r2SCAN run on Zn3Mg4O7 (No. 166) finished: formation energy = -2.35 eV per atom
r²SCAN+D3(BJ) run on AsNbS4 (No. 8) finished: formation energy = -0.54 eV per atom
PBE run on Ti2PbBaO6 (No. 123) finished: formation energy = -2.71 eV per atom
rVV10 run on PtOTe (No. 156) finished: formation energy = -0.32 eV per atom
vdW-DF-cx run on MnCaSe3 (No. 87) (remark: not the ground state; doubtful: it includes the strain energy of another functional's geometry) finished: formation energy = -0.96 eV per atom
RPBE run on La3BaAs3S (No. 187) (remark: doubtful: it includes the strain energy of another functional's geometry) finished: formation energy = -1.45 eV per atom
PBE run on NiIrV2Si2 (No. 160) (remark: doubtful: it includes the strain energy of another functional's geometry) finished: formation energy = -0.18 eV per atom
r2SCAN run on GeSc2Se2Te2 (No. 119) finished: formation energy = -1.12 eV per atom
PBE run on dicalcium stannate (No. 55) finished: formation energy = -2.49 eV per atom
r2SCAN run on TiHfPb2O6 (No. 25) (remark: doubtful: it includes the strain energy of another functional's geometry) finished: formation energy = -2.73 eV per atom
PBE run on Hf2ZrNbO8 (P-4m2) finished: formation energy = -3.20 eV per atom
PBE run on cubic barium metatitanate (No. 221), started as Pmmm finished: formation energy = -3.06 eV per atom; vs measured: BaTiO3 (α): formation enthalpy -1651.8 kJ/mol (298 K)
revPBE run on TiSnSe4 (Imma) (remark: doubtful: it includes the strain energy of another functional's geometry) finished: formation energy = -0.60 eV per atom
r2SCAN run on VLi4CO6 (No. 5) finished: formation energy = -2.18 eV per atom
PET-OMAD-S (machine-learned potential) run on Mg3AuAg2Y3 (No. 38) finished: formation energy = -0.23 eV per atom
r²SCAN+rVV10 run on SnCdO2 (No. 129) finished: formation energy = -1.17 eV per atom